DFT results

| crystal | space group | case | method | remark | surface energy [J/m2] |
|---|---|---|---|---|---|
| Cs6TlGaSb4(1 0 -1) surface | Cm | - | DFT (r2SCAN) | may be polar | 0.2 |
| Cd5P2I4 | P31m | (10-10) surface | r2SCAN+rVV10 | - | 0.3 |
| Ag2GaAlSe4(1 1 0) surface | I-4 | - | r2SCAN+rVV10 | - | 0.7 |
| TiSi2C3(11-20) surface | R3m | - | DFT (r2SCAN) | - | 2.6 |
| Ag3In8Ga(2 0 -1) surface | C2 | - | DFT (PBEsol) | - | 0.7 |
| Ba4PtSb2 | I-42d | (001) surface | r2SCAN+rVV10 | - | 0.6 |
| Te3Se3(0 2 1) surface | Cm | - | r2SCAN+rVV10 | - | 0.1 |
| BaPTe3(0 0 1) surface | P21/c | - | DFT (r2SCAN) | - | 0.3 |